Computed values

formula & system & theory & remark & result \\
\hline
adsorbed cyclo[C(CH$_{3}$)CH(O)CHCHCH] → adsorbed methylcyclopentadienyl + adsorbed oxygen on Ir(100) & - & optB88-vdW//rev-vdW-DF2 & not checked against measurements & energy of reaction with all species adsorbed separately -0.75 eV \\
monoclinic HfO2(001) on amorphous SiO2 & Hf atom (bonded to 5 O at 1.92 to 2.18 Å; 2.2 Å from the defect's centre; 1.2 Å into the monoclinic HfO2 from the interface) at an O vacancy (charge +2; 0.7 Å into the monoclinic HfO2 from the interface) in a stack & r2SCAN ΔSCF on HSE06 geometries & atoms' shifts narrowly missed their lab check; one small model of the interface; the frozen core made Hf's shifts 21% too large in test molecules & Hf 4f core-level shift relative to the mean binding energy inside the defect-free monoclinic HfO$_{2}$ 1.17 eV \\
cuprite Cu$_{2}$O & N$_{\mathrm{O}}$-H$_{\mathrm{i}}$, charge state 0, Cs symmetry & RPBE at r2SCAN's lattice & the structure may be metastable in r2SCAN & nitrogen–hydrogen bond distance in the defect center 1.044 Å \\
the gas-phase ligand exchange SiH2(CH3)(N(CH3)2) + SiH4 → SiH3N(CH3)2 + SiH3CH3 & - & transition-state theory with Eckart tunneling on PBE0-D3(BJ)//ωB97X-D3(BJ) & not checked against measurements & log10 k at 100 °C (high-pressure limit, k in cm³ molecule⁻¹ s⁻¹) -48.7; log10 k at 200 °C (high-pressure limit, k in cm³ molecule⁻¹ s⁻¹) -41.4; log10 k at 300 °C (high-pressure limit, k in cm³ molecule⁻¹ s⁻¹) -36.6; log10 k at 400 °C (high-pressure limit, k in cm³ molecule⁻¹ s⁻¹) -33.2 \\